Simulation summary

perovskite GdScO3 ((110) film at +2% biaxial strain, space group Pnma) was studied in r2SCAN+rVV10 (remark: not checked against measurements), where its strain energy referenced to the fully relaxed, stress-free cell equals 14.1 meV per formula unit and its mean biaxial stress (negative if compressive) equals 1.7 GPa.